Q: What does r2SCAN+rVV10 give for triclinic Hg8Mo3O13 (space group P-1)?
A: The crystallographic density Dx is 8.63 g/cm3, the formation energy ΔEcp relative to the most competing phases is 27 meV atom⁻¹ and the crystal binding energy relative to isolated atoms is 3.78 eV/atom.

Q: What does anisotropic Eliashberg theory in r2SCAN give for hexagonal NbRuSi (space group P-62m)?
A: The superconducting transition temperature from anisotropic Eliashberg theory with the r2SCAN functional is 14.5 K.
Measurements on NbRuSi (TiFeSi type, oI36, Ima2) find a superconducting temperature of 2.65 K.

Task: estimate the DFT-HSE06 result for tetragonal Cs3H5Mn (space group I4/mcm).
Answer: theoretical Eg^dir 3.45 eV

Q: What does r2SCAN+rVV10 give for a (110)-oriented surface of cubic thallium arsenic selenide (Tl3AsSe3) (space group P213)?
A: The surface energy is 0.33 J m⁻².